Simulation summary

- SrCu4Zn8 (space group I4/mmm): DFT (r2SCAN) heat of formation -0.14 eV atom⁻¹
- zinc-blende GeSi (space group F-43m, #216): r²SCANh heat of formation 0.01 eV atom⁻¹
- rhombohedral GaSiSe3 (space group R-3, #148): r²SCAN+rVV10 heat of formation -0.52 eV atom⁻¹
- trigonal LaGaTeO6 (space group P312, #149): DFT (r2SCAN) heat of formation -2.24 eV atom⁻¹
- cubic USi3 (uranium trisilicide) (space group Pm-3m, #221): DFT (r2SCAN) heat of formation -0.31 eV atom⁻¹ [measured: formation enthalpy -31.6 kcal/mol (298 K)]
- rhombohedral chromium tantalum tungsten oxide Cr15Ta16WO88 (space group R3m, #160): r²SCAN+rVV10 heat of formation -2.39 eV atom⁻¹
- monoclinic Sr-Ag-In compound Sr2Ag3In (space group Cm, #8): DFT (r2SCAN) heat of formation -0.34 eV atom⁻¹
- orthorhombic Sc4SbS2 (space group Cmcm, #63): r²SCAN+rVV10 heat of formation -1.61 eV atom⁻¹
- hexagonal Lu-Ga compound Lu5Ga3 (space group P6_3/mcm, #193): r²SCAN+rVV10 heat of formation -0.56 eV atom⁻¹
- rhombohedral barium platinum oxide Ba4PtO6 (space group R-3c, #167): hybrid DFT (HSE06) heat of formation -2.18 eV atom⁻¹
- HoCoSi (space group Pnma): revTPSS heat of formation -0.79 eV atom⁻¹
- Mg8ZrSn7As16 (space group I-4): HSEsol heat of formation -0.40 eV atom⁻¹
- Ti3ZnC2 (space group P63/mmc): DFT (r2SCAN) heat of formation -0.77 eV atom⁻¹
- tetragonal hafnium zirconium carbide HfZrC2 (space group P4/nmm, #129): DFT (r2SCAN) heat of formation -1.04 eV atom⁻¹
- rhombohedral palladium phosphide Pd15P2 (space group R-3, #148): DFT (r2SCAN) heat of formation -0.27 eV atom⁻¹
- Pr2Ni12Si7 (space group P-6): DFT (r2SCAN) heat of formation -0.61 eV atom⁻¹
- rhombohedral Cs-Au-Bi compound Cs3Au3Bi2 (space group R-3m, #166): r²SCAN+rVV10 heat of formation -0.45 eV atom⁻¹
- hexagonal tantalum gallium carbide Ta4GaC3 (space group P6_3/mmc, #194): DFT-PBEsol heat of formation -0.66 eV atom⁻¹
- eta-carbide-type Ti4Ni2O: DFT (r2SCAN) heat of formation -1.15 eV atom⁻¹
- rhombohedral Sr6BiAl(BO3)6 (space group R-3, #148): DFT (r2SCAN) heat of formation -2.93 eV atom⁻¹
- monoclinic strontium copper fluoride SrCu4F12 (space group C2/m, #12): r²SCAN+U heat of formation -2.14 eV atom⁻¹
- monoclinic potassium lanthanum selenide KLa4Se5 (space group C2/m, #12): DFT (r2SCAN) heat of formation -2.17 eV atom⁻¹
- tetragonal manganese iron boride Mn2FeB2 (space group P4/mbm, #127): DFT (r2SCAN) heat of formation -0.34 eV atom⁻¹
- TlBi4Cu3W8O32 (space group P-1): hybrid DFT (HSE06) heat of formation -1.71 eV atom⁻¹